* Y-Cu-Au-Zn compound Y₄Cu₂AuZn in R-3m, No. 166: DFT-r2SCAN ⟨V_Bader⟩(Y) 16.6 Å³, ⟨V_Bader⟩(Cu) 24.9 Å³, ⟨V_Bader⟩(Au) 32.5 Å³, ⟨V_Bader⟩(Zn) 25.9 Å³
* La-Mg-Al compound La₂MgAl in Imm2, No. 44: DFT-r2SCAN ⟨V_Bader⟩(La) 29.8 Å³, ⟨V_Bader⟩(Mg) 18.7 Å³, ⟨V_Bader⟩(Al) 36.5 Å³
* cerium thorium oxide Ce₃Th₃O₁₁ in Pm, No. 6: r²SCAN+U ⟨V_Bader⟩(Ce) 17.8 Å³, ⟨V_Bader⟩(Th) 17.3 Å³, ⟨V_Bader⟩(O) 14.1 Å³
* strontium palladium silicide SrPd₃Si in P4/nmm, No. 129: DFT-r2SCAN ⟨V_Bader⟩(Sr) 17.4 Å³, ⟨V_Bader⟩(Pd) 21.1 Å³, ⟨V_Bader⟩(Si) 14.0 Å³
* Yb-Rh-In compound YbRhIn₅ in P4/mmm, No. 123: DFT-r2SCAN ⟨V_Bader⟩(Yb) 16.9 Å³, ⟨V_Bader⟩(Rh) 21.6 Å³, ⟨V_Bader⟩(In) 24.1 Å³
* Sc-Ru-Cu compound Sc₅Ru₄Cu in P4/mmm, No. 123: DFT-r2SCAN ⟨V_Bader⟩(Sc) 10.3 Å³, ⟨V_Bader⟩(Ru) 23.0 Å³, ⟨V_Bader⟩(Cu) 20.8 Å³
* C₂₀H₁₂AgN₃O₃ in P-1, No. 2: r²SCAN+rVV10 ⟨V_Bader⟩(Ag) 20.9 Å³, ⟨V_Bader⟩(C) 10.6 Å³, ⟨V_Bader⟩(O) 15.8 Å³, ⟨V_Bader⟩(N) 10.5 Å³, ⟨V_Bader⟩(H) 6.3 Å³
* BaAu4In2Ga in R-3m: DFT-r2SCAN ⟨V_Bader⟩(Ba) 28.0 Å³, ⟨V_Bader⟩(Au) 25.7 Å³, ⟨V_Bader⟩(In) 21.0 Å³, ⟨V_Bader⟩(Ga) 13.3 Å³
* Y-Pd-Pt compound YPd₂Pt in P4/mmm, No. 123: DFT-r2SCAN ⟨V_Bader⟩(Y) 12.8 Å³, ⟨V_Bader⟩(Pd) 17.6 Å³, ⟨V_Bader⟩(Pt) 20.7 Å³
* C₂₇H₄₁NO₈S in P1, No. 1: r²SCAN+rVV10 ⟨V_Bader⟩(C) 8.8 Å³, ⟨V_Bader⟩(H) 6.5 Å³, ⟨V_Bader⟩(O) 15.5 Å³, ⟨V_Bader⟩(N) 12.1 Å³, ⟨V_Bader⟩(S) 15.3 Å³
* Ca-La-Ir compound CaLa₈Ir₄ in C2/m, No. 12: DFT-r2SCAN ⟨V_Bader⟩(Ca) 51.7 Å³, ⟨V_Bader⟩(La) 32.2 Å³, ⟨V_Bader⟩(Ir) 37.2 Å³
* La15GdO24 in C2: DFT-r2SCAN ⟨V_Bader⟩(La) 20.1 Å³, ⟨V_Bader⟩(Gd) 16.0 Å³, ⟨V_Bader⟩(O) 17.1 Å³